Simulation summary

- LaVO<sub>4</sub> (lanthanum vanadate) in P4/nbm, (100) surface, 8.6 Å slab: LDA calculated lowest direct bandgap 2.849 eV